Computed values

- Cs2Sn2Br4ClI [Amm2]: HSE06 hybrid DFT formation energy -1.3 eV atom⁻¹